ωB97M-V//ωB97X-D3(BJ) run on gaseous WF5(NEt2), name: (diethylamido)pentafluorotungsten (remark: not checked against measurements) finished: IE_v = 9.92 eV, electron affinity at the fixed neutral geometry = 2.29 eV, adiabatic electron affinity Eea = 2.68 eV, negative-ion vertical detachment energy = 3.11 eV
ωB97M-V//ωB97X-D3(BJ) run on gaseous C6H5Cl, name: chlorobenzene finished: IE_v = 9.12 eV, adiabatic ionization energy = 8.90 eV